First-principles data

Crystal  Space group  Functional  Lattice strain on going from bulk to free-standing monolayer [%]  Center-to-center distance between adjacent layers in the bulk [Å]  Shortest interlayer contact [Å]
copper nickel telluride (CuNiTe₂)  P4̄m2, no. 115  r2SCAN+rVV10  -3.5  6.04  3.75